First-principles data

crystal & space group & theory & computed energy band gap [eV] \\
\hline
LiAlGeSe4 & I-4 & DFT-HSE06 & 2.75 \\
Sc$_2$WO$_6$ & P2/c & r2SCAN+U & 3.71 \\